Q: What does LDA give for Pb₂ZrTiO₆ (PZT 50/50) [P4mm, No. 99]?
A: The calculated electronic band gap is 2.31 eV.